Simulation summary

formula; symmetry; case; method; result
CoFeTi6; C2/m; -; optPBE-vdW; mean density of states in a window of roughly ±0.4 eV centred on EF 1.199 states/eV per atom
hexagonal Ti5Si3; -; Rh_Ti (8-fold site), site fraction 1/20; r2SCAN; "unit-cell parameter a 7.421 Å; c-axis length 5.093 Å; average distance from the dopant site to its 8 nearest neighbors 2.572 Å; per-atom volume change ΔV/V0 -0.992 %"